Task: estimate the rev-vdW-DF2 result for Si-terminated IrSi(011) with adsorbed cyclo[CH(SiI)CHCHCHCH] (axes b < a < c).
Answer: shortest I-Si distance (adsorbate I, surface Si) 2.83 Å, shortest Si-Ir distance (adsorbate Si, surface Ir) 2.32 Å, shortest C-Ir distance (adsorbate C, surface Ir) 2.17 Å, shortest C-Si distance (adsorbate C, surface Si) 1.93 Å, internal I-Si bond length of the adsorbate 2.64 Å and internal Si-C bond length of the adsorbate 1.91 Å

Task: estimate the rev-vdW-DF2 result for I2 adspecies on the Si termination of NbSi2(10-12) (remark: some starts fell apart, so it may be short-lived).
Answer: shortest I-Si distance (adsorbate I, surface Si) 2.87 Å and I–I bond length in the adsorbate 2.91 Å

Task: estimate the rev-vdW-DF2 result for I adatom on Si-terminated tetragonal MoSi2(112).
Answer: shortest I-Si distance (adsorbate I, surface Si) 2.52 Å

Q: What does rev-vdW-DF2 give for SiBr3I adsorbed on Si-terminated C49-TiSi2(021) (axes a < c < b)?
A: The shortest I-Si distance (adsorbate I, surface Si) is 2.88 Å, the shortest I-Ti distance (adsorbate I, surface Ti) is 2.95 Å, the longest Br-Si bond length in the adsorbate is 2.26 Å and the internal Si-I bond length of the adsorbate is 2.68 Å.

Task: estimate the rev-vdW-DF2 result for cyclo[CH(SiI)CHCHCHCH]/TaSi2(10-12) adsorption system (Si-terminated surface).
Answer: shortest I-Si distance (adsorbate I, surface Si) 3.09 Å, shortest Si-Ta distance (adsorbate Si, surface Ta) 2.60 Å, shortest adsorbate-surface Si-Si bond length 2.64 Å, shortest C-Si distance (adsorbate C, surface Si) 1.93 Å, shortest C-Ta distance (adsorbate C, surface Ta) 2.77 Å and internal I-Si bond length of the adsorbate 2.61 Å

Task: estimate the rev-vdW-DF2 result for atomic I adsorbed on Ni/Si-terminated NiSi(111) precovered with 1.9 (Cp) per nm² (1.54 nm² surface supercell).
Answer: shortest I-Si distance (adsorbate I, surface Si) 2.56 Å